Simulation summary

| formula | space group | case | theory | remark | result |
|---|---|---|---|---|---|
| MnIn2Se2S2 | R3m, #160 | - | r²SCAN + spin-orbit coupling | - | magnetic anisotropy constant K 0.043 MJ/m³; magnetocrystalline anisotropy energy 0.047 meV per magnetic atom |
| Rb4Ce3PuTe8 | R-3m, #166 | - | r²SCAN+rVV10 | - | avg. Bader vol. (Rb) 30.1 Å³; avg. Bader vol. (Ce) 23.1 Å³; avg. Bader vol. (Pu) 23.9 Å³; avg. Bader vol. (Te) 52.2 Å³ |
| Nb2Fe3Ir | P63/mmc | - | r²SCAN + spin-orbit coupling | - | magnetic anisotropy constant K -7.07 MJ/m³; magnetocrystalline anisotropy energy -1.3 meV per magnetic atom |
| NbNiRuPt | Pmmm | - | DFT (r2SCAN) | - | Vzz at the Pt nucleus 12.7 ×10²¹ V/m²; asymmetry parameter of the electric field gradient at Pt 0.47 |
| TiCoNiGe | F-43m, #216 | - | DFT (r2SCAN) | With all its spins parallel, the crystal lies 49 meV per spin above this order in r2SCAN, which is far more than in the model. So its spins don't follow the model, and none of these values can be relied on | Néel temperature TN 123 K; mean-field critical temperature 151 K; Curie–Weiss θ 11 K; bandwidth of the spin-wave dispersion 84 meV; spin-wave velocity along the fastest direction 37 km s⁻¹ |
| MnFeGe | P-62m, #189 | - | r²SCAN + spin-orbit coupling | - | Mn orbital moment for magnetization along the c axis 0.030 μ_B; Mn orbital moment for magnetization along the a axis 0.017 μ_B; Fe orbital moment for magnetization along the a axis 0.064 μ_B |
| AgVO3·H2O | Pnma, #62 | point defect Mo_V | r²SCAN+rVV10 with HSE06 band edges | - | number of unpaired electrons in the -1 charge state 2 |
| Fe3Co5 | P4/mmm, #123 | - | r²SCAN + spin-orbit coupling | - | magnetic anisotropy constant K 0.49 MJ/m³; magnetocrystalline anisotropy energy 0.035 meV per magnetic atom; magnetocrystalline anisotropy field μ₀H_A 0.53 T; κ (magnetic hardness) 0.34; upper bound on (BH)_max 760 kJ/m³ |